| formula | space group | theory | remark | result |
|---|---|---|---|---|
| AuAg$_3$TeSe | Cm | r²SCAN+D3(BJ) | doubtful: the cell and its end members may not have kept one structure | energy of mixing from Ag4TeSe and Au4TeSe in the P4mm structure -19.66 meV/atom |
| B2PAs | P-4m2 | LDA | without LO-TO splitting | highest zone-center phonon 768 cm⁻¹ |